{"formula": "Si substituting for Ru at the RuAl(110)/N-terminated TiN(111) coincidence interface", "case": "optimal segregation site, A = 1.64 nm² per solute, coincidence lattice of 13:21 surface meshes, azimuthal rotation 11.3°, TiN strained by 1.7% and -1.2%", "xc": "r2SCAN", "remark": "an idealized interface, with no sites tried inside the TiN", "minimum Si-N distance from the solute [angstrom]": 1.79, "Bader charge of solute Si [e]": 0.26, "m_Hirshfeld of the Si solute [Bohr magnetons]": 0.00, "V_Voronoi of the Si solute [Å^3]": 12.3}
{"formula": "silicon at the coincidence-lattice interface of ruthenium (0001) with the nitrogen-terminated (111) face of TiN", "case": "optimal segregation site, A = 1.01 nm² per solute, coincidence lattice of 16:13 surface meshes, azimuthal rotation 13.9°, TiN strained by 0.3% and 0.3%", "xc": "r2SCAN", "remark": "an idealized interface, with no sites tried inside the TiN", "minimum Si-N distance from the solute [angstrom]": 1.80, "Bader charge of solute Si [e]": 1.01, "V_Voronoi of the Si solute [Å^3]": 12.6}